Crystal & Space group & Case & Theory & Remark & Spin polarization ratio near the Fermi energy [%] \\
\hline
NiCu & P-6m2 & (11-20) surface, 8.6 Å film & DFT-PBEsol & doubtful & -52.23 \\